{"formula": "Ir(CH2CHCH2)(CO)3/SiH2I2 thermal ALD process for IrSi on Si-terminated IrSi(011) (b < a < c)", "case": "doses: 10 Pa for 2 s then 100 Pa for 10 s, with 5 s purges", "xc": "a mean-field microkinetic model on rev-vdW-DF2 (worse than guessing on published processes)", "remark": "this model missed its lab check; growth from the precursor alone may be false; the model has no sink for the precursor's carbon, so any that stays limits growth; some by-products' volatility is assumed; by-products leave only because the model's crowding weakens their binding; unlimited, CVD-like growth from an endless supply of gas, off the film's composition, with solid C favoured", "net growth per cycle (GPC) of Ir at 300 °C [atoms/nm²]": 8.7, "net growth per cycle (GPC) of Si at 300 °C [atoms/nm²]": 15, "net growth per cycle (GPC) of Ir at 400 °C [atoms/nm²]": 600, "net growth per cycle (GPC) of Si at 400 °C [atoms/nm²]": 890}
{"formula": "Ni(111) (clean surface)", "case": "ordered monolayer of the thiol C2H6S (R-SH → RS* + ½ H2, R = ethyl), Γ = 3.85 molecules nm⁻², 1/cell", "xc": "optB88-vdW on rev-vdW-DF2 geometries", "remark": "not checked against measurements; noisy by about 0.05 eV", "work function of the unfunctionalized surface [eV]": 5.39}
{"formula": "unsupported (100) nanosheet of 8 cation layers taken from cubic rock-salt AlN (Fm-3m)", "case": "clean surface", "xc": "r2SCAN+rVV10", "remark": "not checked against measurements", "average bond length of 5-fold coordinated surface N [Å]": 2.02, "average Bader charge on surface N atoms bonded to 5 cations [e]": -2.43}
{"formula": "*SiH2 → *SiH + *H over Cu(111)", "xc": "harmonic transition-state theory on optB88-vdW//rev-vdW-DF2", "remark": "the same calculation in rev-vdW-DF2 missed its lab check on barriers", "base-10 logarithm of the forward reaction rate constant in s⁻¹ at 200 °C": 10.6, "base-10 logarithm of the forward reaction rate constant in s⁻¹ at 300 °C": 11.1, "base-10 logarithm of the forward reaction rate constant in s⁻¹ at 400 °C": 11.4, "log10 kb (s⁻¹ per site, unit coverages) at 300 °C": 10.9}
{"formula": "amorphous SiO2 with 4.1 OH/nm²", "case": "band of the N-C stretch of CH3 bonded to N (mixed with the C-C stretch of CH3 bonded to C; 2 modes per cell) at the reacting site after the step O-H* + O-Hf(NEtMe)3* → (O)2Hf(NEtMe)2* + HNEtMe (earlier: Hf(NEtMe)4 binds at O-H and loses NEtMe as HNEtMe), cell covering 1.5 square nanometres", "xc": "rev-vdW-DF2", "remark": "not checked against measurements; one small patch, and a learned potential made the glass; the product may have lower forms", "surface-normal component of the infrared intensity per cell [km/mol]": 140}
{"formula": "bare, unpassivated (110) NiAl", "case": "Zr atom (bonded to 4 Cl, and to Ni of the surface) of intact adsorbed ZrCl4, at a coverage of 1.08/nm²", "xc": "r2SCAN ΔSCF on r2SCAN+rVV10 geometries", "remark": "its lab check passed, but had no case like this; its calibration, in a metal, may not carry over; less sure for a transition metal in a compound", "Zr 3d5/2 XPS peak position on a Fermi-referenced binding-energy scale calibrated with one measured line [eV]": 180.64}
{"formula": "reaction of Si(NH2)2F-N(SiH3)2 (SiN cluster model) with liquid water to break the Si-N bond", "case": "in neat water with 3 additional explicit waters, associative route", "xc": "PBE0-D3(BJ)/SMD//B3LYP-D4", "remark": "this method missed its lab check", "Gibbs energy of the fourth transition state relative to the separated reactants (Si-O forms and H transfer, 25 °C) [kJ/mol]": 35.1, "ΔG(separated reactants → adduct Int4) at 25 °C [kJ/mol]": -40.5, "relative free energy ΔG of the adduct IM5 at 25 °C (separated reactants taken as zero) [kJ/mol]": 21.7, "Gibbs energy of the sixth transition state relative to the separated reactants (H transfer, 25 °C) [kJ/mol]": 26.6, "ΔG(INT6) vs. separated reactants (adduct, 25 °C) [kJ/mol]": 25.2, "ΔG of the product complex vs. separated reactants (25 °C) [kJ/mol]": -43.5}
{"formula": "AlN (wurtzite), B content 4.17% of cation sites", "case": "(0001) growth plane, -1% biaxial strain, disorder represented by a single quasi-random Al46B2N48 supercell", "xc": "LDA", "remark": "the same calculation in r2SCAN+rVV10 missed its lab check", "electronic dielectric constant in the basal plane": 4.46, "extraordinary component of the high-frequency dielectric tensor, E ∥ c": 4.70}
{"formula": "SiH2Cl2 adsorbed on Si(111), with one Cl on each top Si atom", "case": "coverage 0.87 per nm², intact", "xc": "RPBE-D3//r2SCAN+rVV10", "remark": "not checked against measurements", "electronic adsorption energy ΔE_ads, exothermic negative [eV]": -0.23}
{"formula": "La-doped ferroelectric ZrO2 (Pca21, 6.25% cation substitution, 1.56% of O sites vacant for charge compensation) with dopants filling adjacent (001) cation planes one after another", "case": "polarization flipped uniformly in a stress-free Zr30La2O63 cell, Pbcm route with oxygen moving to the other side of the cation planes", "xc": "HSE06 on r2SCAN+rVV10 geometries", "calculated band gap (at the transition state) [eV]": 4.74}
{"formula": "Pca2_1 HfO2 (010) slab in vacuum (2 cation layers)", "case": "polar axis along c, 2 H2O adsorbed on each surface per 26 Å² cell", "xc": "r2SCAN+rVV10", "remark": "not checked against measurements", "σ_surf along the 5.04 Å cell vector (tension-positive convention) [N/m]": -1.16, "surface stress component perpendicular to the 5.04 Å axis (positive in tension) [N/m]": -1.81, "magnitude of the surface shear stress along the 5.04 Å cell edge [N/m]": 0.00}
{"formula": "wz-Al0.75Sc0.25N alloyed with P at an anion fraction of 4.17%", "case": "fully relaxed, single Al36Sc12P2N46 SQS", "xc": "HSE06", "static relative permittivity εr normal to c at constant strain": 9.42, "static dielectric constant along c at fixed strain": 12.31}
{"formula": "the aqueous cleavage of the Si-N bond of Si(OH)3-NHCH3 (a cluster model of SiCN) by F⁻", "case": "3 further explicit waters, etchant at 1 mol/L, associative path", "xc": "ωB97M-V/SMD//B3LYP-D4", "remark": "this method missed its lab check", "relative electronic energy of the pre-reactive complex (separated reactants set to zero) [kJ/mol]": -62.8, "electronic energy of TS1 (Si–F bond formation) relative to the isolated reactants [kJ/mol]": -31.8, "electronic energy of adduct IM1 with respect to the separated reactants [kJ/mol]": -50.0, "relative electronic energy of TS2 (H transfer, separated reactants as zero) [kJ/mol]": -35.1, "electronic energy change on forming the second intermediate (an adduct) from the isolated reactants [kJ/mol]": -61.6, "ΔE(TS3, H transfer) relative to isolated reactants [kJ/mol]": -53.6}
{"formula": "Rh(111): cyclo[C(CF3)CHC(CF3)OSiHO]* → cyclo[C(CF3)CHC(CF3)OSiO]* + H*", "xc": "harmonic transition-state theory on RPBE//rev-vdW-DF2", "base-10 logarithm of the forward reaction rate constant in s⁻¹ at 200 °C": 13.0, "base-10 logarithm of the forward reaction rate constant in s⁻¹ at 300 °C": 13.1, "base-10 logarithm of the forward reaction rate constant in s⁻¹ at 400 °C": 13.1, "log10 kb (s⁻¹ per site, unit coverages) at 300 °C": 11.5}
{"formula": "Cl–Co pair (neutral atoms, isolated)", "case": "energetically most favorable electronic state identified", "xc": "scalar-relativistic r2SCAN", "HOMO energy at 0.2 Å [eV]": -3.70, "HOMO energy at 0.25 Å [eV]": -5.45, "HOMO energy at 0.3 Å [eV]": -3.44, "HOMO energy at 0.35 Å [eV]": -4.21, "HOMO energy at 0.4 Å [eV]": -4.99, "HOMO energy at 0.45 Å [eV]": -5.12}
{"formula": "amorphous Si3N4, surface groups: 4.3 NH2/nm² + 4.3 NH/nm²", "case": "Mo(C6H6)2 adsorbed on a full inhibitor layer of acetic acid (bound by AcOH + NH2* → C2H3O2* + NH3; 4.3 per nm²), A = 1.16 nm², P = 10 Pa", "xc": "transition-state theory on rev-vdW-DF2//r2SCAN+rVV10", "remark": "not checked against measurements; a structure isn't fully relaxed; one patch of a glass that a learned potential made; the slab has a lower form; with estimated vibrations", "log10 of the equilibrium site occupancy (fraction of sites) by the intact molecule at 250 °C, neglecting reactions": -7.3}